1. cubic GaAs, complex formed by Be substituting for Ga and an As vacancy defect, charge 0, atom: Be with 3 As at 2.21 Å, part of the defect: r²SCAN ΔSCF (remark: such values missed their lab check, which had only other elements; one k-point can split like atoms by about 0.3 eV) Be 1s XPS chemical shift vs. Be on the Ga site (q = -1) 0.73 eV